ScSbSeTe2, sheet | DFT-PBE | formation energy per atom -0.75 eV per atom
cubic CaCr3Ti4O12 (Im-3, #204) | PBE+U | formation energy per atom -3.05 eV per atom
orthorhombic SbBN2 (Amm2, #38) | DFT-r2SCAN (remark: doubtful: it includes the strain energy of another functional's geometry) | formation energy per atom 0.32 eV per atom
trigonal MgZnTe2 (P3m1, #156) | PET-OMat-S+D3(BJ) (machine-learned potential) | formation energy per atom -0.58 eV per atom
tetragonal NbVZn6 (P4/mmm, #123) | DFT (LDA) (remark: doubtful: it includes the strain energy of another functional's geometry) | formation energy per atom -0.08 eV per atom
orthorhombic ditantalum pentoxide (Pbam, #55) | DFT-PBE (remark: doubtful: it includes the strain energy of another functional's geometry) | formation energy per atom -2.89 eV per atom [expt.: Ta2O5 (β, orthorhombic): formation enthalpy -2047.3 kJ/mol]
orthorhombic Pb3SnTi2O9 (Pmm2, #25) | SCAN (remark: doubtful: it includes the strain energy of another functional's geometry) | formation energy per atom -2.28 eV per atom
orthorhombic Pt2TaSi (Pmc21, #26) | DFT-PBE | formation energy per atom -0.59 eV per atom
monoclinic MgSn3Zn2O6 (Pm, #6) | MACE-MPA-0+D3(BJ) (machine-learned potential) | formation energy per atom -1.52 eV per atom
Ba3ZrPb2O9 (P4/mmm) | DFT-PBE | formation energy per atom -2.23 eV per atom
tetragonal GeZr2SiO8 (I-4, #82) | DFT (LDA) (remark: doubtful: it includes the strain energy of another functional's geometry) | formation energy per atom -3.29 eV per atom
tetragonal LuNi2Si2 (I4/mmm, #139) | DFT-r2SCAN | formation energy per atom -0.85 eV per atom